Calculated properties

Ge3Si in P21/m, As incorporated on the Ge sublattice (site 4 of 6), 1 in 24 by r2SCAN -> substitution energy E_sub 0.52 eV